Calculated properties

PBEsol gives the Sr-Cu-Ag compound SrCu4Ag (space group F-43m) an enthalpy of formation of -0.01 eV/atom.